We ran MACE-MPA-0 (machine-learned potential) on HfTiCu3 [P4/nmm] and found that its Voigt–Reuss–Hill shear modulus is 45.59 GPa, its E_VRH is 122.4 GPa, its elastic modulus C11 is 152.1 GPa, its elastic modulus C12 is 117.3 GPa, its elastic modulus C13 is 112.6 GPa and its elastic modulus C33 is 182.1 GPa.
When a tetragonal WTa8(100) slab [I4/mmm] (19.6 Å film) is calculated with DFT-PBEsol, the work function Φ is 3.91 eV.
When trigonal Pb2GeBr6 [P-31m] is calculated with SG4, the hole effective mass (harmonic mean over directions) is 0.980 m0.
When Ir substituting for Au (next to 10 Au and 2 Sn) in Au5Sn [R32] (1 in 20) is calculated with optB86b-vdW (remark: doubtful), the density of states within about 0.4 eV of the Fermi energy is 0.355 states/eV per atom.